DFT results

Q: What does rev-vdW-DF2 give for the band of the bend of GeH bonded to Ge and two Si (2 modes per cell) at the reacting site after the step SiH2Cl2(g) → SiHCl2* + H* (at two bonded surface atoms (bare Ge and bare Ge)) on otherwise H-terminated Si(110) (1.3 nm² surface cell) (remark: not checked against measurements; the product may have lower forms)?
A: The IIR per cell (E ⊥ surface) is 0.8 km/mol.